Computed values

At the LDA level, alpha-SnO (P4/nmm) shows a bulk modulus of 47 GPa. In the lab, SnO (P4/nmm) shows a bulk modulus of 35 GPa.
According to SevenNet-0 (machine-learned potential), SrPb2BaHF7 (Amm2) has a bulk modulus of 54 GPa.
According to PET-OMat-S (machine-learned potential), Fe3CoB2 (Fmm2) has a bulk modulus of 234 GPa.
At the SevenNet-0 (machine-learned potential) level, the Zn-Al compound Zn2Al3 (C2/m) shows a bulk modulus of 60 GPa.